DFT results

## amorphous In-Ga-Zn oxide (In:Ga:Zn = 1:3:6), O atom (bonded to 1 Ga and 3 Zn; 3.40 Å from the defect) at an O vacancy holding one H (charge -1; as H on metal; the missing O was bonded to 1 Ga and 2 Zn; nearest metals Ga at 1.8 Å, Zn at 1.9 Å, Zn at 2.5 Å, Ga at 2.9 Å and Zn at 3.4 Å)
r²SCAN results
remark: not checked against measurements; a learned potential made the glass; it may ionize in a larger cell; metals trap two of the electrons, and in HSE06 such forms are almost never as stable as charge +1; without the cell's charged background, about 0.2 eV higher per unit of positive charge; with the core hole its sign may differ
initial-state O 1s core-level binding energy shift relative to the O average in the defect-free film: 0.52 eV
initial-state O 1s core-level shift (CLS) from the same atom's binding energy in the pristine structure: 0.07 eV

## amorphous mixed oxide of indium, gallium and zinc in the atomic proportions 2:1:2, O atom (bonded to 1 In, 1 Ga and 1 Zn; 3.73 Å from the defect) at an O vacancy holding one H (charge +1; as H on metal; the missing O was bonded to 1 Ga and 3 Zn; nearest metals Zn at 2.0 Å, Zn at 2.2 Å, Ga at 2.3 Å, Zn at 2.7 Å and Zn at 3.3 Å)
r²SCAN results
remark: not checked against measurements; a learned potential made the glass; without the cell's charged background, about 0.2 eV higher per unit of positive charge; with the core hole its sign may differ
initial-state O 1s core-level binding energy shift relative to the O average in the defect-free film: -0.27 eV
initial-state O 1s core-level shift (CLS) from the same atom's binding energy in the pristine structure: -0.01 eV